{"formula": "4H-SiC", "sg": "P63mc, hexagonal", "case": "Si–Sc defect pair (Si_C–Sc_Si), 4H polytype, charge +1, on the Si site with 4 C at 1.88 to 1.89 Å and the C site with 4 Si at 1.88 to 1.90 Å, atom: Sc with 3 C at 2.13 to 2.17 Å and 1 Si at 2.58 Å, part of the defect", "xc": "HSE06 ΔSCF on r2SCAN geometries", "remark": "such values missed their lab check, which had only other elements", "ΔEB(Sc 2p) relative to Sc_Si (q = -1) [eV]": 1.61}